Formula, Case, Method, Remark, Reaction enthalpy at 298 K [eV]
reaction Cu(hfac)(vtms)(g) + 1/2 SiH4(g) → Cu(s) + 1/2 SiH3OC(CF3)(CHC(CF3)(O))(g) + 1/2 Hhfac(g) + vtms(g), "Hhfac: hexafluoroacetylacetone (enol), hfac: hexafluoroacetylacetonate, vtms: vinyltrimethylsilane, SiC5H12", ωB97M-V with measured sublimation enthalpies, this method missed its lab check, -0.22
tungsten film growth reaction W(CO)6(g) + 12 H2(g) → W(s) + 3 C2H4(g) + 6 H2O(g), -, ωB97M(2) with measured sublimation enthalpies, the same calculation in ωB97M-V missed its lab check, -3.10
reaction Ru(CH2CHCH2)2(cod)(g) + 4 chd(g) → Ru(s) + 4 cyclo[CH2CH2CH2CH2CHCH](g) + 7/3 C6H6(g), "chd: 1,3-cyclohexadiene, cod: 1,5-cyclooctadiene", ωB97M-V with measured sublimation enthalpies, this method missed its lab check, -5.58
reaction Ir(hfac)(CO)2(g) + NH3(g) → Ir(s) + 2 CF3CHO(g) + HCN(g) + 2 CO(g) + 1/2 H2(g), hfac: hexafluoroacetylacetonate, CCSD(T) with measured sublimation enthalpies, -, 3.14
reaction Ti(N(CH3)2)3Cp(g) + 2 SiH2Cl2(g) → TiSi2(s) + CpH(g) + 3 CH3NCH2(g) + H2(g) + 4 HCl(g), -, CCSD(T) with measured sublimation enthalpies and rev-vdW-DF2's formation energy of the solid, -, 6.45